Simulation summary

At the PBEsol on r2SCAN+rVV10 geometries level, rutile-type TiO2 with 2 substitutional Lu on the Ti sublattice and 1 vacancy on the O sublattice per 12-formula-unit cell (most stable configuration found, fully relaxed, Pm symmetry, ideal rutile axes, a ≤ b) (remark: this method missed its lab check; the rutile cell can't hold a distortion that may lower it) shows an ε∞ along a of 5.93, a high-frequency relative permittivity ε∞ in the b direction of 5.93 and an ε^∞_cc of 6.58.
At the DFT-LDA level, rutile-type TiO2 with 2 substitutional Sc on the Ti sublattice and 1 vacancy on the O sublattice per 8-formula-unit cell (min-energy config. found, (110) film, 0% biaxial strain, SG Imm2, ideal rutile axes, a ≤ b) (remark: the same calculation in PBEsol on the r2SCAN+rVV10 structure missed its lab check; for one orientation of the dopants) shows an ε∞ along a of 5.84, a high-frequency relative permittivity ε∞ in the b direction of 5.84 and an ε^∞_cc of 6.52.